DFT results

Al2Co4CrFe (space group #166), Cd at the Al position, 25% Cd by DFT (r2SCAN) → electronic density of states near the Fermi level (within about 0.4 eV) 0.753 states/eV per atom, spin polarisation near the Fermi level 14.90 %, total magnetic moment per cell 16.55 μB, max. atomic spin moment m_s 2.884 μB
Co11Cu3 (space group #187), Au at the Cu position (site 1 of 2), 11.1% Au by PBEsol+DMFT → maximum dynamically screened moment of a d shell in the paramagnetic state 1.072 μB, maximum equal-time d-shell moment 1.665 μB
Au3CuIn2Sn6 (space group P-3m1) by PET-MAD-S 1.6 (machine-learned potential) → incompressibility 61 GPa
ordered ZrCuSi0.5Ge0.5As (space group #115) by DFT (PBEsol) → atomic volume 16.0 Å^3/atom
Ge4La3Pt2 (space group #12), (0 1 0)-oriented surface, 8.7 Å film by HSE12s → work function 3.72 eV
4Ha-niobium diselenide by optB88-vdW → electronic density of states near the Fermi level (within about 0.4 eV) 0.751 states/eV per atom
Ta2VO6 (space group P42/mnm), S substituting for O (site 2 of 2), 1 in 24 by hybrid DFT (HSE06) (remark: not the ground state) → substitution energy E_sub 4.65 eV
Hg2Zn5Se2Te5 (space group P1), neutral Se vacancy (next to 1 Hg and 3 Zn), 28-atom cell, from the pure elements by AM05 (remark: doubtful: it includes the strain energy of another functional's geometry) → formation energy E_f 1.93 eV
Br2I4Rb2Tc (space group #12), (1 1 0)-oriented surface, 12.3 Å film by HISS → calculated band gap 0.00 eV
MoSSe (space group #156), As at the Se position (site 1 of 3), 8.33% As by r2SCAN+D3(BJ) (remark: doubtful: the moment doesn't fit the electron count, so bands are partly filled on this k-mesh) → total magnetic moment per cell 0.750 μB, max. atomic spin moment m_s 0.129 μB
silicon disulfide (space group #15) by PBEsol+D3 → calculated band gap 2.30 eV
BaCaCuO3 (space group #12) by r2SCAN+D3(BJ)-ATM → ΔH_f -2.31 eV/atom
C4N4PtRb2 (space group #15), B at the C position (site 2 of 2), 1 in 16 by HSEsol → calculated largest spacing between adjacent energy levels near the Fermi level 1.642 eV, calculated gap between the highest occupied and lowest unoccupied levels 1.582 eV, total magnetic moment per cell 1 μB, max. atomic spin moment m_s 0.385 μB
ordered In0.5Ga0.5Se0.5S0.5 (space group #46) by DFT (PBEsol) (remark: doubtful: the cell and its end members may not have kept one structure) → alloy formation enthalpy from the I4/mcm parent compounds InGaSe2 and InGaS2 3.472 meV per atom
zinc metasilicate (space group #160), (11-20)-oriented surface, 9.4 Å film by optPBE-vdW → ionisation energy 7.07 eV
C2S2YZr3 (space group #156), (11-20)-oriented surface, 6.9 Å film by DFT (r2SCAN) → electronic density of states near the Fermi level (within about 0.2 eV) 0.502 states/eV per atom
GaO3Sc (space group #148) by DFT (PBEsol) → static ε_r 16.2
ilmenite-type O3SnTi (space group #148), 2D form, 2 layers by MS2 → ionisation energy 4.79 eV
Ta2W (space group #164), (10-10)-oriented surface, 7.9 Å film by hybrid DFT (HSE06) → electronic density of states near the Fermi level (within about 0.2 eV) 0.935 states/eV per atom
Co3Fe2 (space group #166), (10-11)-oriented surface, 6.4 Å film by DFT (PBEsol) (remark: not the ground state) → surface energy σ 2.87 J m-2
CGeSi8 (space group #160), Ga at the Si position (site 1 of 8), 1 in 32 by DFT (r2SCAN) → electronic density of states near the Fermi level (within about 0.4 eV) 0.085 states/eV per atom
BaSe4TiZn (space group #125), (1 0 0)-oriented surface, 12.2 Å film by hybrid DFT (HSE06) → ionisation energy 6.37 eV
Ti3Pt (space group Pm-3n), Zn substituting for Pt, 1 in 8 by DFT (r2SCAN) → substitution energy E_sub 2.16 eV
Ni2Sc5Sn (space group #69), Co at the Ni position, 1 in 8 by MS1 → electronic density of states near the Fermi level (within about 0.4 eV) 1.095 states/eV per atom
C2Ga2TaV3 (space group #156), (11-20)-oriented surface, 7.4 Å film by SevenNet-0 (machine-learned potential) → surface energy σ 2.30 J m-2
MgRh2Al (space group Fm-3m) by PBEsol+DMFT → calculated band gap 0.00 eV
Co3Ni2 (space group #166), (10-11)-oriented surface, 8.5 Å film by DFT (r2SCAN) → electronic density of states near the Fermi level (within about 0.2 eV) 0.861 states/eV per atom, spin polarisation near the Fermi level -66.38 %, max. atomic spin moment m_s 2.044 μB
Ag2Cl6Te (space group #148), 2D form, 1 layer by rev-vdW-DF2 → CBM effective mass 0.95 m_e
Ba2H2Te (space group #139), (1 0 0)-oriented surface, 13.0 Å film by vdW-DF3-opt2 → ionisation energy 2.69 eV
GaLaRh (space group #129) by DFT (r2SCAN) → unit-cell edge length a 4.334 angstrom, unit-cell parameter c 7.190 angstrom
tetragonal potassium borohydride, (1 0 0)-oriented surface, 4.6 Å film by DFT (LDA) → calculated E_g^dir 5.357 eV
CP2Sc4 (space group #55) by MACE-MPA-0 (machine-learned potential) → ΔH_f -1.09 eV/atom